DFT results

Within HSE, TiW2Al9 (Fmmm) is found to have a density of states within about 0.4 eV of the Fermi level of 0.265 states/eV per atom and an energy of mixing from TiAl3 and WAl3 in the I4/mmm structure of -57.41 meV/atom.

Within LAK, GaMg3 (Pm-3m) is found to have a density of states within about 0.4 eV of the Fermi level of 0.385 states/eV per atom.

The V_Mg^0 defect (next to 4 Al and 8 Mg) in Mg6InAl (P4/mmm) (calculated in a cell of 32 atoms) was studied in HSE, where its density of states within about 0.4 eV of the Fermi level equals 0.374 states/eV per atom.

Within GGA-PBEsol, VRh2Ga (P4/mmm) is found to have a density of states within about 0.4 eV of the Fermi level of 0.665 states/eV per atom.

Within GGA-PBEsol, the Ge_Si defect (6-fold site) in TiTaSi (P31m) (sublattice concentration 1/9) (remark: doubtful: the average over energy may be far from the value at the Fermi level itself, and can even change the other way) is found to have a density of states within about 0.4 eV of the Fermi level of 0.785 states/eV per atom.

Within N12, the P_N defect (next to 3 Mo and 3 W) in WMo2CrN4 (P-6m2) (sublattice concentration 1/16) is found to have a density of states within about 0.4 eV of the Fermi level of 0.591 states/eV per atom.

Within r2SCAN+SOC, As substituting for Si (next to 4 Mo, 2 Si and 4 Ti) in Ti4Mo2Si5 (C2/c) (1 in 20) is found to have a density of states within about 0.4 eV of the Fermi level of 0.465 states/eV per atom.

Within r2SCAN+SOC, the C_i^0 defect in Ba8Bi5Te (I-4) (calculated in a cell of 28 atoms) (remark: doubtful: the average over energy may be far from the value at the Fermi level itself, and can even change the other way) is found to have a density of states within about 0.4 eV of the Fermi level of 0.340 states/eV per atom.